With DFT (r2SCAN), we obtain for orthorhombic Nb3W2B6 (Cmmm) a ρλ product along the least favorable axis of 14.9 ×10⁻¹⁶ Ω m².
Calculations on tetragonal Bi2O3 (P-42_1c) with DFT (r2SCAN) yield an avg. Bader vol. (Bi) of 21.2 Å³ and an avg. Bader vol. (O) of 14.8 Å³.
Calculations on hexagonal SrPd3Tl2 (P6/mmm) with DFT (r2SCAN) yield an avg. Bader vol. (Sr) of 20.4 Å³, an avg. Bader vol. (Pd) of 22.2 Å³ and an avg. Bader vol. (Tl) of 22.3 Å³.
Calculations on tetragonal RbSi (I4_1/acd) with DFT (r2SCAN) yield a main component Vzz of the EFG tensor at Si of -1.13 ×10²¹ V/m² and a ηQ(Si) of 0.72.
With DFT (r2SCAN), we obtain for rhombohedral GdBiO3 (R-3) a shear modulus of 36.4 GPa, an elastic modulus (E) of 93.9 GPa, a Poisson ratio (ν) of 0.29, a mass density of 8.66 g/cc, an incompressibility K of 65.9 GPa and a Ranganathan–Ostoja-Starzewski anisotropy index of 1.2.
Calculations on orthorhombic Pd8CuGe2 (Immm) with DFT (r2SCAN) yield an avg. Bader vol. (Pd) of 15.8 Å³, an avg. Bader vol. (Cu) of 11.3 Å³ and an avg. Bader vol. (Ge) of 12.6 Å³.
With DFT (r2SCAN), we obtain for KSm(SO4)2·H2O (P21/c) a density of states effective mass for electrons of 0.62 m₀, a Nc at 300 K of 1.2e+19 per cm³, an energy separation to the next conduction band of 0.32 eV, an effective mass of holes of 16 m₀, a valence-band density-of-states effective mass of 11 m₀ and an effective density of states at the valence band edge at 300 K of 8.6e+20 per cm³.
Calculations on rhombohedral TlPaSe3 (R-3) with r²SCAN with spin–orbit coupling yield a valence-band spin splitting Δv of 0.00 meV, a valence-band spin-splitting strength αv of 0.00 eV Å, a conduction band spin-splitting energy of 0.00 meV and a spin-splitting coefficient αCB of 0.00 eV Å.